{"compound": "amorphous In-Zn oxide (In:Zn = 2:1)", "system": "Zn atom (bonded to 4 O; 3.35 Å from the defect) at an O vacancy holding one H (charge +1; as H on metal; the missing O was bonded to 3 In and 1 Zn; nearest metals Zn at 2.2 Å, In at 2.2 Å, In at 2.3 Å, In at 2.3 Å and Zn at 3.4 Å)", "method": "HSE06 on r²SCAN geometries", "remark": "such values missed their lab check; a learned potential made the glass", "quadrupole coupling C_Q of ⁶⁷Zn [MHz]": 27.3}
{"compound": "rhombohedral ZnInGaO4", "space_group": "R3m, no. 160", "system": "Hf(Ga) defect, ordered host, 1×10²⁰ defects per cm³ in charge state +1, excluding free-carrier scattering", "method": "PBEsol (partly with r²SCAN force constants) + T-matrix and Boltzmann transport", "remark": "the same calculation in r2SCAN missed its lab check on dopants that give free carriers; the real, disordered material conducts heat much less well", "mean phonon-defect scattering rate from the mass change alone (0.5 THz) [ns⁻¹]": 0.016, "mean phonon-defect scattering rate from the mass change alone (1 THz) [ns⁻¹]": 0.27, "mean phonon-defect scattering rate from the mass change alone (1.5 THz) [ns⁻¹]": 1.8, "mean phonon-defect scattering rate from the mass change alone (2 THz) [ns⁻¹]": 7.3, "mean phonon-defect scattering rate from the mass change alone (3 THz) [ns⁻¹]": 21, "mean phonon-defect scattering rate from the mass change alone (4 THz) [ns⁻¹]": 41}
{"compound": "amorphous SiO2 with 4.1 OH per nm²", "system": "reaction W(CO)6 → W(CO)5* + CO at a full inhibitor layer of (dimethylamino)trimethylsilane (bound by SiMe3(NMe2) + H* → SiC3H9* + C2H7N; 2.8 per nm²), less one molecule per cell,, 1.45 nm² cell, gas at 10 Pa", "method": "transition-state theory on ωB97M-V//r²SCAN+rVV10", "remark": "not checked against measurements; one patch of a glass that a learned potential made; the slab has a lower form; with estimated vibrations", "log10 of the net rate per site in s⁻¹, ignoring competing reactions (150 °C)": -12.0, "log10 of the net rate per site in s⁻¹, ignoring competing reactions (250 °C)": -9.8, "log10 of the net rate per site in s⁻¹, ignoring competing reactions (350 °C)": -8.3}
{"compound": "H-passivated Si(100)-2×1 (one H on every dimer atom) after H-to-Cl exchange at an areal density of 6.8 nm⁻²", "system": "recoil ejection of SiCl from the surface, T = 0 K, supercell area 1.18 nm², outward normal recoil of the whole SiCl species, with its Si atom 1.94 Å deeper than the topmost atom and 3 Si–Si bonds to the surface", "method": "r²SCAN+rVV10 on r²SCAN geometries", "remark": "the same calculation in r2SCAN missed its lab check on differences between elements' cohesive energies", "frozen-atom removal energy (to take neutral SiCl far away with every atom frozen) [eV]": 6.50}
{"compound": "hexagonal AlN", "space_group": "P63mc, no. 186", "system": "Mg substituting for Al at the I2 intrinsic stacking fault on (0001), in the q = -1 charge state", "method": "PBEsol on r²SCAN geometries", "remark": "not checked against measurements", "segregation energy (on the site nearest the fault plane, negative if bound, from the side of the polar fault on which the guest's energy is lower) [eV]": 0.283, "segregation energy (on the lowest site near the fault, negative if bound, from the side of the polar fault on which the guest's energy is lower) [eV]": 0.089}
{"compound": "gaseous Sn(OEt)", "system": "name: ethoxotin", "method": "r²SCAN-D4//ωB97X-D3(BJ)", "remark": "not checked against measurements", "vertical ionization energy [eV]": 6.74, "adiabatic ionization energy [eV]": 6.40, "vertical electron affinity [eV]": 0.92, "adiabatic electron affinity [eV]": 1.08, "anion vertical detachment energy [eV]": 1.16}
{"compound": "dissociative electron ionisation of an isolated AsO(OH)2 molecule into AsO(OH)⁺, neutral OH and 2 outgoing electrons", "method": "r²SCAN-D4//ωB97X-D3(BJ)", "remark": "not checked against measurements", "thermochemical threshold energy at 0 K [eV]": 12.10}
{"compound": "Si substituting for Sc at the Σ5 (310)[001] symmetric tilt grain boundary in L12 Al3Sc", "system": "substituting for Sc 1.9 Å from the boundary plane, one solute atom per 1.06 nm²", "method": "r²SCAN", "remark": "not checked against measurements", "segregation energy from a substitutional site in bulk Al3Sc (negative if bound) [eV]": -0.93}